First-principles data

[ωB97X-D3(BJ)] gaseous Ir(OAc), name: (acetato)iridium (remark: a ground state's spin is unsure): ZPE = 1.389 eV, harmonic frequency of the softest vibrational mode = 25 cm^-1, highest normal-mode frequency (harmonic) = 3194 cm^-1
[rev-vdW-DF2] transfer of one H atom from adsorbed Cp to the Mo(321) surface to leave adsorbed cyclo[CCHCHCHCH]: C-H bond length in the transition state (breaking bond) = 1.63 angstrom, ν_imag of the transition state (magnitude, slab frozen) = 1071 cm^-1, transition-state net Bader charge of the adsorbate = -0.82 e, ZPE(TS) − ZPE(reactant state) = -0.14 eV